{"formula": "As1 Sb3 Te6", "sg": "P2₁/m", "case": "(102̄) surface plane, Te termination above Te and Te, from the bulk band edges", "xc": "HSE06 hybrid DFT", "E_vac − E_VBM [eV]": 4.77}
{"formula": "Au1 Bi1 Ca1 Sr1", "sg": "F4̄3m", "case": "(331) surface plane, a half layer of Au termination above Ca, from the bulk band edges", "xc": "HSE06 hybrid DFT", "E_vac − E_VBM [eV]": 3.26}
{"formula": "O2 S3 Sb2 Sr2", "sg": "C2/m", "case": "(010) surface plane, O2 S3 Sb2 Sr2 termination above O2 S3 Sb2 Sr2, from the bulk band edges", "xc": "r2SCAN meta-GGA", "E_vac − E_VBM [eV]": 3.98}
{"formula": "H1 Nd1 O1", "sg": "P4/nmm", "case": "(100) surface plane, HO termination above 2 Nd, from the bulk band edges", "xc": "r2SCAN meta-GGA", "remark": "4f levels left out", "E_vac − E_VBM [eV]": 4.31}
{"formula": "Ba3Ga10GeO20", "sg": "C2/m", "case": "(110) surface, ending in O over Ga and O, from the bulk band edges", "xc": "HSE06 hybrid DFT", "E_vac − E_VBM [eV]": 7.89}
{"formula": "As1 La2 O2 Sb1 Zn2", "sg": "P4mm", "case": "(001) surface plane, a half layer of Sb termination above La, from the bulk band edges", "xc": "r2SCAN meta-GGA", "E_vac − E_VBM [eV]": 5.23}
{"formula": "Cu2InGaSe4", "sg": "I-4", "case": "(102) surface, ending in half a plane of Se over Se, from the bulk band edges", "xc": "r2SCAN meta-GGA", "E_vac − E_VBM [eV]": 5.13}
{"formula": "beta-Mg2P2O7", "sg": "C2/m", "case": "(010) surface, ending in Mg over 2 O, from the bulk band edges", "xc": "HSE06 hybrid DFT", "E_vac − E_VBM [eV]": 7.73}
{"formula": "Ca1 Cr1 O7 P2", "sg": "P1̄", "case": "(001) surface plane, O termination above O, from the bulk band edges", "xc": "r2SCAN+U", "E_vac − E_VBM [eV]": 5.67}
{"formula": "B1 Cl2 H4 K1 Zn1", "sg": "P2₁/m", "case": "(101̄) surface plane, Cl termination above H and ZnBH₂, from the bulk band edges", "xc": "r2SCAN meta-GGA", "E_vac − E_VBM [eV]": 8.41}
{"formula": "half-Heusler TmNiBi", "case": "(110) surface plane, TmNiBi termination above TmNiBi, from the bulk band edges", "xc": "HSE06 hybrid DFT", "remark": "4f levels left out", "E_vac − E_VBM [eV]": 3.60}
{"formula": "As4 Cd2 Sn1", "sg": "Pnma", "case": "(101) surface plane, Cd₂As termination above As, from the bulk band edges", "xc": "r2SCAN+rVV10", "E_vac − E_VBM [eV]": 4.57}
{"formula": "LiMo2SbO8", "sg": "C2/c", "case": "(10-1) surface, ending in 2 O over O, from the bulk band edges", "xc": "r2SCAN meta-GGA", "E_vac − E_VBM [eV]": 7.48}
{"formula": "Gd2MoO6", "sg": "C2/c", "case": "(010) surface, ending in 2 O over 2 O, 2 O and 3 Gd, from the bulk band edges", "xc": "r2SCAN meta-GGA", "E_vac − E_VBM [eV]": 6.94}
{"formula": "Tl2Cu2Hf3Se8", "sg": "C2/m", "case": "(100) surface, ending in Se over Tl, from the bulk band edges", "xc": "r2SCAN+rVV10", "E_vac − E_VBM [eV]": 5.42}
{"formula": "Cs3NiF7", "sg": "P4/mbm", "case": "(210) surface, ending in 2 F over Cs, F, Cs, Ni (out of CsNiF), F and F, from the bulk band edges", "xc": "HSE06 hybrid DFT", "E_vac − E_VBM [eV]": 7.08}
{"formula": "Ca1 Ni1 O8 P2 Sr1", "sg": "P1̄", "case": "(001) surface plane, Ni termination above O, from the bulk band edges", "xc": "HSE06 hybrid DFT", "E_vac − E_VBM [eV]": 6.77}
{"formula": "monoclinic MnV₂O₆", "case": "(001) surface plane, O termination above V, from the bulk band edges", "xc": "r2SCAN+U", "E_vac − E_VBM [eV]": 5.77}
{"formula": "Ag2SnSe2S", "sg": "Cmc21", "case": "(100) surface, ending in Se over Ag, from the bulk band edges", "xc": "HSE06 hybrid DFT", "E_vac − E_VBM [eV]": 5.85}
{"formula": "C₁₂H₁₀Cl₃N₂Sb", "sg": "P1̄", "case": "(001) surface plane, Cl termination above 5 H, from the bulk band edges", "xc": "r2SCAN+rVV10", "E_vac − E_VBM [eV]": 5.96}
{"formula": "C₂₄H₂₈Nd₂O₂₆", "sg": "P1̄", "case": "(001) surface plane, O termination above H and HO, from the bulk band edges", "xc": "r2SCAN+rVV10", "remark": "4f levels left out", "E_vac − E_VBM [eV]": 5.52}
{"formula": "2H delafossite AgInO₂", "case": "(112̄0) surface plane, AgInO₂ termination above AgInO₂, from the bulk band edges", "xc": "HSE06 hybrid DFT", "E_vac − E_VBM [eV]": 5.78}
{"formula": "F2 K1 N1 O1", "sg": "Pnma", "case": "(100) surface plane, N termination above O, from the bulk band edges", "xc": "HSE06 hybrid DFT", "E_vac − E_VBM [eV]": 7.45}
{"formula": "Ni4 Sb4 Ti3", "sg": "I4̄2m", "case": "(001) surface plane, a half layer of Ni termination above Sb, from the bulk band edges", "xc": "HSE06 hybrid DFT", "E_vac − E_VBM [eV]": 4.42}
{"formula": "Ag5BiO4", "sg": "P21/c", "case": "(001) surface, ending in Ag over O, from the bulk band edges", "xc": "HSE06 hybrid DFT", "E_vac − E_VBM [eV]": 5.53}
{"formula": "Cd4ZnS5", "sg": "R3m", "case": "(11-20) surface, ending in Cd4ZnS5 over Cd4ZnS5, from the bulk band edges", "xc": "r2SCAN meta-GGA", "E_vac − E_VBM [eV]": 6.14}
{"formula": "Ca3PI3", "sg": "I4132", "case": "(310) surface, ending in half a plane of I over Ca, from the bulk band edges", "xc": "HSE06 hybrid DFT", "E_vac − E_VBM [eV]": 5.43}
{"formula": "Pb1 Sn1 Te2", "sg": "R3̄m", "case": "(0001) surface plane, a half layer of Pb termination above Te, from the bulk band edges", "xc": "r2SCAN+rVV10", "E_vac − E_VBM [eV]": 3.81}
{"formula": "As3 Sb1 Si2 Zn2", "sg": "C2", "case": "(100) surface plane, a half layer of SbAs termination above ZnSi, from the bulk band edges", "xc": "r2SCAN meta-GGA", "E_vac − E_VBM [eV]": 5.21}
{"formula": "Ba1 F7 Mg1 Mn1", "sg": "P2₁/c", "case": "(010) surface plane, F termination above F (out of 3 F), 2 F (out of 3 F) and Mg, from the bulk band edges", "xc": "HSE06 hybrid DFT", "E_vac − E_VBM [eV]": 9.39}
{"formula": "KPrF4", "sg": "Pnma", "case": "(001) surface, ending in K over F, from the bulk band edges", "xc": "r2SCAN meta-GGA", "remark": "4f levels left out", "E_vac − E_VBM [eV]": 7.14}
{"formula": "Hf1 O6 Pt1 Sr2", "sg": "P2₁/c", "case": "(001) surface plane, 2 O termination above PtHf, from the bulk band edges", "xc": "r2SCAN meta-GGA", "E_vac − E_VBM [eV]": 5.41}